{"compound": "Cs2SnHgBr6", "space_group": "R-3", "method": "DFT-HSE06", "a [Å]": 8.114, "c-axis length [Å]": 19.73, "density [g/cm^3]": 4.715, "mean nearest-neighbour (NN) spacing [Å]": 3.034, "min. internuclear distance [Å]": 2.823}
{"compound": "Mg2HfO4", "space_group": "C2/m", "method": "HISS+SOC", "computed smallest valence-to-conduction band gap at the same k-point [eV]": 6.343}
{"compound": "Ba2NH", "space_group": "R3m", "system": "C on the N site, 1 of 7 replaced", "method": "B3LYP", "computed widest DOS gap near the Fermi level E_F [eV]": 1.598, "computed gap between the highest occupied and lowest unoccupied levels [eV]": 1.598, "net spin magnetization integrated over the cell [μB]": 1, "maximum local spin moment [μB]": 0.338}
{"compound": "Cu2InAlTe4", "space_group": "I-4", "system": "(100) facet, d_slab = 6.1 Å", "method": "r2SCAN+D4", "IP [eV]": 4.97}
{"compound": "Sr2Pt3AuGe4", "space_group": "P-4m2", "system": "neutral Pt vacancy (4-fold site), 30-atom cell", "method": "DFT-r2SCAN", "near-Fermi-level density of states (DOS, window half-width ≈ 0.4 eV) [states/eV per atom]": 0.413}
{"compound": "AuCu2Zn", "space_group": "Pmmm", "system": "(110) facet, d_slab = 17.4 Å", "method": "MVS", "near-Fermi-level density of states (DOS, window half-width ≈ 0.2 eV) [states/eV per atom]": 0.279}
{"compound": "GeS2O8", "space_group": "C2/m", "system": "F on the O site (site 2 of 3), 1 of 24 replaced", "method": "r2SCAN+D3(BJ)-ATM", "remark": "doubtful: it includes the strain energy of another functional's geometry", "energy of substitution [eV]": 0.69}
{"compound": "Ba2CaS3", "space_group": "Immm", "system": "(100) facet, d_slab = 8.6 Å", "method": "N12-SX", "computed smallest valence-to-conduction band gap at the same k-point [eV]": 3.093}